First-principles data

formula, symmetry, system, theory, remark, result
clean Ge(100)-p(2×2) with buckled dimers, -, "Al atom (in AlCl2; bonded to 2 Cl, and to 2 Ge of the surface) of the adsorbed product of the step AlCl3 → AlCl2* + Cl*, areal coverage of 0.78 per square nanometer", r²SCAN ΔSCF on r²SCAN+rVV10 geometries, "its lab check passed, but had no case like this; its calibration, in a metal, may not carry over; the product may have lower forms", "Al 2p3/2 core-level binding energy (CLBE, from the surface's pre-adsorption vacuum level, aligned to one measured peak) 78.35 eV"
Ta5N6, P6_3/mcm, Fe(i) migration, RPBE on r²SCAN geometries, "not checked against measurements; a lower path may be missing; may be a little too low, as the path may rely on the cell's periodic images", "activation energy for migration within the (001) plane 3.24 eV; upper bound on the migration barrier for three-dimensional diffusion 5.68 eV; solution energy at the highest saddle point, relative to bulk Fe 5.96 eV"
pristine monoclinic ZrO2(-111), -, "F atom (in F4W; bonded to W, and to Zr of the surface; F-W 1.99 Å, F-surface Zr 2.26 Å) of the adsorbed product of the step WF5* → WF4* + F* (earlier: WF6 dissociates at its bond to F), areal coverage of 0.75 per square nanometer", r²SCAN on r²SCAN+rVV10 geometries, the product may have lower forms, "atoms-in-molecules (AIM) charge on F in the ground state -0.72 e; final-state Bader charge of F, including the core-hole charge 0.00 e; number of electrons gained by the adsorbate on core-hole formation from Bader analysis, which overestimates the charge transfer 0.29"
amorphous In-Ga-Zn oxide (In:Ga:Zn = 3:2:1), -, "O atom (bonded to 2 In, 1 Ga and 1 Zn; 3.52 Å from the defect) at an O vacancy holding one H (charge -1; as H on metal; the missing O was bonded to 2 In and 2 Ga; nearest metals Ga at 1.7 Å, Ga at 1.9 Å, In at 2.9 Å, In at 3.4 Å and In at 3.4 Å)", LAK on r²SCAN geometries, "such values missed their lab check; a learned potential made the glass; it may ionize in a larger cell; metals trap two of the electrons, and in HSE06 such forms are almost never as stable as charge +1; includes a lasting rearrangement of the glass", oxygen-17 quadrupolar coupling C_Q 2.54 MHz
amorphous gallium zinc oxide with an atomic Ga:Zn ratio of 1:1, -, "O atom (bonded to 2 Ga and 1 Zn; 2.04 Å from the defect) at an O vacancy (charge 0; the missing O was bonded to 2 Ga and 2 Zn; nearest metals Ga at 1.2 Å, Ga at 1.6 Å, Zn at 2.4 Å, Zn at 2.4 Å and Zn at 3.4 Å)", DFT-r2SCAN, not checked against measurements; a learned potential made the glass; with the core hole its sign may differ, "initial-state oxygen 1s core-electron binding energy minus its mean value in the film without defects 0.16 eV; O 1s binding energy shift in the initial-state approximation, relative to the same atom without the defect 0.36 eV"
amorphous Ga-Zn oxide (Ga:Zn = 1:5), -, "O atom (neighbours Zn at 1.96 Å (which has 4 O), Zn at 1.97 Å (4 O), Zn at 2.02 Å (4 O), Zn at 2.07 Å (4 O)), defect-free, quenched sample 4, 1 eV broadening, energy scale calibrated to ZnO's measured peak", r²SCAN with half a core hole, such values missed their lab check; a learned potential made the glass, "rising-edge energy at 0.25 Mb in the O K-edge absorption spectrum 532.18 eV; E_centroid (O K-edge XAS, 528–548 eV) 538.64 eV; O K-edge XAS peak position (1st of 3 peaks) 535.2 eV; photon energy of O K-edge absorption peak 2 of 3 537.0 eV; O K-edge absorption peak energy (3rd of 3 peaks) 542.0 eV"
Si2H6 adsorbed on Si-terminated PtSi(011) (axes b < a < c) precovered with 3.8 CH3 per nm², -, supercell area of 1.58 nm², r²SCAN+rVV10//rev-vdW-DF2, the same calculation in rev-vdW-DF2 missed its lab check on clean surfaces, "adsorption energy E_ads (negative = bound) -0.45 eV; E_ads − E_ads(clean surface), positive if weaker -0.09 eV"
α-cristobalite SiO2(101) with 4.9 single silanols per nm², -, "band of the Si-O stretch of OH bonded to Si (mixed with the bend of OH bonded to Si; motion of the slab's own bonds; 6 modes per cell) at the reacting site before the step La-O-H* + HfCl4 → La-O-HfCl3* + HCl (earlier: LaCp3 binds at O-H and loses Cp as CpH, then H2O replaces the grafted group's Cp with OH, releasing CpH (twice)), 1.6 nm² cell", r²SCAN+rVV10, "not checked against measurements; other bonds also changed, which the equation doesn't show", IIR per cell (E ⊥ surface) 480 km/mol